Simulation summary

first intermediate in the aqueous cleavage of the Si-P bond of SiF3-PH2 (a cluster model of phosphorus-doped silicon) by F⁻, 3 further explicit waters, etchant at 1 mol/L, associative path; at this point: adduct
functional: ωB97M-V/SMD//B3LYP-D4
WBI of the Si–P bond to the leaving group: 0.89
intrinsic atomic orbital (IAO) charge on the Si center: 1.78 e
charge of the departing P atom in the intrinsic atomic orbital basis: -0.22 e

a shorted capacitor of wurtzite GaN (0001) between NbO2-ended SrNbO3(001) electrodes, 8 cation planes thick, cubic perovskite SrNbO3 strained to fit the film, single domain, planes counted from the interface that the polarization points away from
functional: r²SCAN+rVV10
remark: not checked against measurements; an interface reacted
mean QTAIM charge of the cations in cation plane 7: 1.48 e
mean QTAIM charge of the cations in cation plane 8: 1.12 e

zinc-blende Si0.5Ge0.5, Si-site Hg, an ordered alloy, charge -1, spin 1/2, about Cs symmetry, nucleus: Ge with 4 Si at 2.40 to 2.41 Å, 3.82 Å from the atom with the most spin, mean of 2 alike
functional: HSE06
remark: sensitive to the k-mesh; the isotropic part lacks core polarization
⁷³Ge hyperfine principal value A_1 (ordered by increasing magnitude): -6.27 MHz
principal HFCC A(⁷³Ge), intermediate in magnitude: -6.52 MHz
⁷³Ge A-tensor eigenvalue of largest magnitude: -12.8 MHz

pristine α-Al2O3(0001), F atom (bonded to Ti) of intact adsorbed TiF4, surface coverage 0.73 nm⁻²
functional: r²SCAN+rVV10
remark: partly dissociated, with a bond stretched by over 18%
fluorine–titanium bond length: 1.76 angstrom
height above the topmost non-hydrogen atom of the adsorbate-free surface: 3.1 angstrom

bimolecular gas-phase exchange GeH4 + AlI3 → GeH3I + AlHI2
functional: PW6B95-D3(BJ)//ωB97X-D3(BJ)
remark: not checked against measurements
activation enthalpy at 298 K relative to the separated reactants on the singlet surface: 73.8 kJ/mol

reaction Ti(N(CH3)2)3(Cp)* → Ti(N(CH3)2)2(Cp)* + N(CH3)2* on Si-terminated C54-TiSi2(111) precovered with 3.3 N(CH3)2 per nm², supercell area of 1.82 nm²
functional: RPBE//rev-vdW-DF2
remark: it binds differently on the clean surface
change in transition-state energy from the clean surface, with both energies relative to the gas: 1.83 eV

Ta/N co-doped SrZrO3 perovskite (1 Ta replacing Zr and 1 N replacing O per 8 f.u.), most favorable arrangement found, cell and ions relaxed, space group P1, referred to pseudo-cubic axes a ≤ b ≤ c
functional: LDA
remark: the same calculation in r2SCAN+rVV10 missed its lab check; the cell is polar, so this may be a frozen ferroelectric's response
a-axis soft-mode frequency: 211 cm-1
frequency of the soft mode polarized along b: 196 cm-1
soft-mode frequency ω_s in the c direction: 215 cm-1
soft-mode fraction of the ionic dielectric tensor component ε_ion,aa: 0.20
ratio of the soft-mode dielectric strength to the ionic permittivity along b: 0.08
relative weight of the soft mode in the phonon part of the permittivity (E ∥ c): 0.09

Mn impurity at the hcp Ru (20-21)[1-210] symmetric tilt GB, substituted for Ru, areal solute concentration 1.39 atoms/nm²
functional: r²SCAN
minimum Mn-Ru internuclear distance: 2.70 angstrom
Bader charge of the Mn solute: 0.76 e
additional expansion perpendicular to the boundary plane vs. the clean boundary: 0.01 angstrom
Mn solute magnetic moment: 3.59 Bohr magnetons

2H-stacked MoTe2 (P63/mmc) in which arsenic substitutes for 1% of the tellurium atoms (impurity density 2.6×10²⁰ cm⁻³), bulk layered host at its undoped r2SCAN+rVV10 lattice constants, regularly spaced neutral dopants, without spin-orbit effects
functional: r²SCAN on r²SCAN+rVV10 geometries
remark: not checked against measurements
Fermi level position below the VBM in a rigid-band model of the undoped host with the same number of holes: 0.097 eV
Fermi-level density of states N(E_F) for the same number of holes in rigid host bands: 5.3e+21 per eV per cm³

amorphous In-Zn-O with In:Zn = 1:5, In atom (bonded to 5 O; 2.84 Å from the defect) at an O vacancy holding one H (charge +1; as H on metal; the missing O was bonded to 2 In and 2 Zn; nearest metals Zn at 2.0 Å, In at 2.2 Å, Zn at 2.3 Å, In at 2.4 Å and In at 2.8 Å)
functional: LAK on r²SCAN geometries
remark: such values missed their lab check, which had only other elements; a learned potential made the glass
¹¹⁵In quadrupolar coupling constant C_Q: 296 MHz

amorphous In-Ga-Zn oxide (In:Ga:Zn = 3:2:1), O atom (neighbours Ga at 2.02 Å (which has 5 O), In at 2.09 Å (5 O), In at 2.12 Å (4 O), In at 2.35 Å (6 O)), defect-free, quenched sample 5
functional: HSE06 ΔSCF on r²SCAN geometries
remark: not checked against measurements; a learned potential made the glass
O 1s chemical shift in binding energy, referenced to the average of all O sites in the defect-free film: -0.10 eV

Si-Si bond cleavage in SiF3-SiH2OH (a cluster model of silicon) by F⁻ in aqueous solution, associative pathway, 3 additional explicit waters, etchant concentration 1 mol/L
functional: ωB97M-V/SMD//B3LYP-D4
remark: this method missed its lab check
electronic energy of the reactant complex relative to the isolated reactants: -59.6 kJ/mol
electronic energy of the first transition state (Si-F bond formation) relative to the separated reactants: -54.7 kJ/mol
E_el(INT1, adduct) − E_el(separated reactants): -108.3 kJ/mol
electronic energy of the second transition state relative to the separated reactants (Si-O forms, Si-Si breaks and H transfer): -33.5 kJ/mol
electronic energy of IM2 (bond cleaved, new group attached to the centre) with respect to the isolated reactants: -57.6 kJ/mol
TS3 electronic energy relative to the sum of the isolated reactant energies (4-fold H transfer): -30.6 kJ/mol

the reaction Co(tmeda)Cl2* → CoCl2* + tmeda* on Si-terminated CoSi2(111) precovered with 5.4 CH3 per nm², 1.49 nm² cell, tmeda: tetramethylethylenediamine
functional: optB88-vdW//rev-vdW-DF2
remark: the same calculation in rev-vdW-DF2 missed its lab check on clean surfaces' barriers; the surface itself rearranges; any barrier to entering the layer is left out; DFT didn't follow the whole path
transition-state energy relative to the gas-phase reactant: -1.23 eV

Ni2Al3 (space group P-3m1), N migration by the interstitial mechanism
functional: r²SCAN+rVV10 on rescaled r²SCAN geometries
remark: not checked against measurements; the lowest interstitial has a host atom off its site, which may take a high barrier to reach; in the undisturbed crystal it would dissolve less, bind to vacancies more strongly and perhaps move faster; the barrier within one plane is at rougher settings; one hop wasn't confirmed by a DFT saddle, so a barrier may be higher; reaching this path from the most stable site may cost more
migration energy E_m within the (001) plane excluding ZPE: 0.72 eV
diffusion barrier in the (001) plane with r2SCAN zero-point correction: 0.70 eV

tetragonal SrTiO3 (space group I4/mcm), Cr on Ti's site, charge +1, spin 1/2, about C1 symmetry, nucleus: O with 1 Ti at 1.83 Å, 1 Cr at 2.11 Å and 3 Sr at 2.67 to 2.78 Å, 2.11 Å from the atom with the most spin
functional: r²SCAN on HSE06 geometries
remark: some of the distortion may be the host's own; in a test radical the isotropic part was over 25% off the all-electron value
isotropic hyperfine interaction with the oxygen-17 nucleus: -3.18 MHz
electron–nuclear dipolar coupling constant T for ¹⁷O (A∥ = A_iso + 2T): -1.66 MHz

pristine (-111) facet of m-ZrO2, surface Zr atom (bonded to 6 O, and to Cl of the adsorbate; 1.3 Å below the adsorbate-free surface's top heavy atom; one of 4 alike) beside the adsorbed product of the step TiCl3* → TiCl2* + Cl* (earlier: TiCl4 dissociates at its bond to Cl), surface coverage 0.75 nm⁻²
functional: HSE06 ΔSCF on r²SCAN+rVV10 geometries
remark: its lab check passed, but had no case like this; the product may have lower forms; less sure for a transition metal in a compound
Zr 3d5/2 core-level shift with respect to the substrate line: 0.20 eV

hydroxylated hexagonal (wurtzite) ZnO(10-10) with terminal OH at 3.0, bridging OH at 3.0 and H2O at 3.0 per nm², C atom (in C6H18HfN3; bonded to 3 H and N; one of 6 alike) of the adsorbed product of the step O-H* + Hf(NMe2)4 → O-Hf(NMe2)3* + HNMe2, surface coverage 0.75 nm⁻²
functional: r²SCAN on r²SCAN+rVV10 geometries
remark: the product may have lower forms
C Bader charge (ground state): 0.37 e
final-state Bader charge of C, including the core-hole charge: -0.75 e
increase in the adsorbate's Bader electron population with the core hole (an overestimate of the charge transfer): 0.08
initial-state ΔBE(C 1s) range across like atoms (max − min): 0.32 eV

aqueous cleavage of the Ga-N bond of Ga(NH2)2(NH3)-NHGa(NH2)2(NH3) (a cluster model of GaN) by H2O2 (keeping its O-O bond), alternative path (not the lowest found) with the incoming ligand adding to the metal first, 3 extra explicit waters, 1 M etchant
functional: PBE0-D3(BJ)/SMD//B3LYP-D4
remark: this method missed its lab check; the metal has fewer neighbors than in many solids, so may react far more easily than its film; the metal may hold too few waters; ωB97M-V's barriers on metals are below measured ones; forms with a further bridge, which can be much lower, were left out
Δ‡G at 25 °C (greatest increase from the reactants or any preceding local minimum): 42.0 kJ/mol

zinc blende AlN with In on 16.7% of the cation sites and La on 16.7% of the cation sites, stress-free, one quasi-random Al32In8La8N48 cell
functional: r²SCAN+rVV10
CN_eff(N): 3.3
mean bond distance of N to its bonded neighbours: 1.952 angstrom

reaction Al(N(CH3)2)2I* → Al(N(CH3)2)I* + N(CH3)2* on Al/Cu-terminated θ-CuAl2(101)
functional: optB88-vdW//rev-vdW-DF2
remark: this method puts whole depositions too far uphill
ΔE of reaction with adsorbates at infinite separation: 0.18 eV

decomposition of surface-bound CH2C(O)O to surface-bound CHC(O)O and hydrogen adatom on Ir(100)
functional: rev-vdW-DF2
remark: not checked against measurements
ΔE of reaction with adsorbates at infinite separation: -0.22 eV

4H-SiC, defect pair of a C vacancy defect and Si-site Sc, C_h–Si_k site pair, total magnetization 0 μ_B (q = +1) and 1 μ_B (q = 0)
functional: HSE06
remark: such energies were too low in their lab check
photon energy of vertical emission on electron capture at charge +1, if radiative: 1.13 eV
vertical optical transition energy for electron ionization at q = 0: 2.10 eV
vertical transition energy for radiative hole capture, initial charge state 0: 1.04 eV
vertical optical transition energy for hole ionization at q = +1: 2.01 eV

cubic GaSb, defect pair of Sb-site Te and Ga-site Be, charge 0, C3v symmetry, atom: the defect's Be, with 3 Sb and 1 Te as neighbours
functional: r²SCAN
ω_E (stiffest axis, all other atoms clamped): 436 cm-1
Einstein wavenumber along the intermediate principal axis (all other atoms fixed): 435 cm-1
lowest principal Einstein frequency of the atom with the rest of the lattice held fixed: 354 cm-1

gaseous TiCl4(PH3), name: tetrachloro(phosphine)titanium
functional: binary-encounter-Bethe (BEB) theory on G0W0 levels//ωB97X-D3(BJ)
remark: not checked against measurements
total electron impact ionisation cross-section at 12 eV: 0.469 Å²
total electron impact ionisation cross-section at 15 eV: 3.40 Å²
total electron impact ionisation cross-section at 20 eV: 9.04 Å²
total electron impact ionisation cross-section at 30 eV: 16.2 Å²
total electron impact ionisation cross-section at 50 eV: 21.5 Å²
total electron impact ionisation cross-section at 70 eV: 22.2 Å²

NH2/NH-terminated β-Si3N4(0001) (6.0 NH2 nm⁻², 6.0 NH nm⁻²), band of the symmetric Si-N stretch of NH bonded to two Si (mixed with the motion of the slab's own bonds; bend of SiH bonded to two Cl and N; one mode per cell) at the reacting site after the step N-H* + SiHCl3 → N-SiHCl2* + HCl, 1.5 nm² surface cell
functional: r²SCAN+rVV10
remark: such values missed their lab check in r2SCAN+rVV10; the product may have lower forms; less sure, as it couples to atoms that were held
harmonic frequency: 776 cm-1

In on Si's site with added H near the interface of pseudomorphic Si0.75Ge0.25 on Si(001), depth in Si0.75Ge0.25 = 3.4 Å, relative to interface 1
functional: HSE06
remark: one site in one model; shallow levels aren't counted
stable charge state q for E_F anywhere in the Si0.75Ge0.25 band gap: 0.00 e

ordered In0.75Al0.25As (space group P-43m), Mn in an interstitial position, ordered alloy
functional: HSE06
remark: this charge state isn't settled
nearest-neighbor Mn-As distance (charge state +2): 2.58 angstrom

baddeleyite-type HfO2, defect pair of Hf-site W and Hf-site Mg, charge +1, spin 1/2, about C1 symmetry, nucleus: O with 3 Hf at 2.03 to 2.14 Å, 2.79 Å from the atom with the most spin
functional: HSE06
remark: this charge is never the stable one
N_p↑ − N_p↓ in the atom's PAW sphere: 0.033 electrons

Ge on In's site near the interface of amorphous HfO2 on amorphous In3GaZn2O8, 0.7 Å into the amorphous In3GaZn2O8 from interface 2, at a site bonded to 6 O
functional: TASK
remark: one site in one model; one charge is only metastable; the same calculation in HSE06 missed its lab check
+1/0 CTL referenced to the VBM of amorphous In3GaZn2O8: 3.26 eV

rutile GeO2 (space group P42/mnm), defect pair of a Ge vacancy defect and Ge-site Sb, charge -2, spin 1/2, about C1 symmetry, nucleus: O with 3 Ge at 1.88 to 1.93 Å, 2.47 Å from the atom with the most spin
functional: PBEsol on HSE06 geometries
isotropic hyperfine interaction with the oxygen-17 nucleus: -10.6 MHz
electron–nuclear dipolar coupling constant T for ¹⁷O (A∥ = A_iso + 2T): -16.2 MHz
quadrupolar coupling constant χ of oxygen-17: 6.25 MHz
net spin within the atom's Voronoi cell: 0.096 electrons

IrO2 (space group P42/mnm), O-site Ag, chemical-potential range limited by precipitation of the pure elements or by vacancies forming spontaneously, without other compounds as competing phases
functional: RPBE on r²SCAN geometries
remark: not checked against measurements
solution energy of Ag under Ir-rich conditions, relative to bulk Ag: 5.23 eV
solution energy of Ag under O-rich conditions, relative to bulk Ag: 6.14 eV

O vacancy near the interface of nitrided SiO2 on 4H-SiC(11-20), interface 1, depth 3.4 Å into a-SiO2, 2 silicon neighbors
functional: TASK
remark: one site in one model; the same calculation in HSE06 missed its lab check
effective correlation energy U for defect charge q = +1: -0.85 eV